Task: estimate the r²SCAN+rVV10 result for a top Al atom (originally bonded to 3 F and 3 O) carrying 2 CH3 (the surface has 2 F fewer) on fluorinated alpha-Al$_2$O$_3$(0001), 10.2 F/nm² (1.37 nm² cell of a rebuilt version of the surface) (remark: a state may be metastable; the starting site has a lower form; the surface has many rebuilt forms, and lower ones may exist).
Answer: Bader net atomic charge (NAC) of Al 2.47 e, Σq_Bader over the ligands -1.48 e, outward shift of the Al atom 0.46 Å, minimum Al-surface bond length 1.84 Å and number of remaining Al–surface bonds 2

Q: What does r²SCAN+rVV10 give for a top Al atom (originally bonded to 5 F) carrying 1 Br (the surface has 1 F fewer) on amorphous AlF$_3$ (surface unit cell of 1.39 nm²) (remark: one site of one small amorphous model)?
A: The Bader net atomic charge (NAC) of Al is 2.59 e, the outward shift of the Al atom is 0.03 Å, the minimum Al-surface bond length is 1.80 Å and the number of remaining Al–surface bonds is 4.